First-principles data

Pt3 W1 (space group P6_3/mmc), point defect Ta_W, on 1 of 6 sublattice sites by r²SCAN → density of states N(E) averaged over approximately EF ± 0.4 eV 0.516 states/eV per atom
Al2 B4 Mo3 Ni1 (space group Cm) by PBEsol → density of states N(E) averaged over approximately EF ± 0.4 eV 0.514 states/eV per atom, ΔE_mix vs. Cmmm Ni2AlB2 and Cmmm Mo2AlB2 72.36 meV/atom